{"compound": "surface reaction CH3O_ads → HCHO_ads + H_ads on single-crystal Mo(321)", "method": "harmonic transition-state theory on r2SCAN+rVV10//rev-vdW-DF2", "remark": "the same calculation in rev-vdW-DF2 missed its lab check on barriers", "lg(k_fwd/s⁻¹) at 200 °C": 6.4, "lg(k_fwd/s⁻¹) at 300 °C": 7.4, "lg(k_fwd/s⁻¹) at 400 °C": 8.2, "log10 of the site-normalized backward rate constant in s⁻¹ at unit coverages, 300 °C": 4.8}
{"compound": "the reaction CH2NH2* → CH2NH* + H* on Ru(10-15)", "method": "harmonic transition-state theory on RPBE//rev-vdW-DF2", "lg(k_fwd/s⁻¹) at 200 °C": 3.1, "lg(k_fwd/s⁻¹) at 300 °C": 4.8, "lg(k_fwd/s⁻¹) at 400 °C": 6.1, "log10 of the site-normalized backward rate constant in s⁻¹ at unit coverages, 300 °C": 1.5}